DFT results

compound	symmetry	method	remark	enthalpy of mixing ΔH_mix from the I4/mmm end members KNa2NiO2 and KLi2NiO2 [meV/atom]
tetragonal K1 Li1 Na1 Ni1 O2	I-4m2	LDA+U	doubtful: it includes the strain energy of another functional's geometry	40.26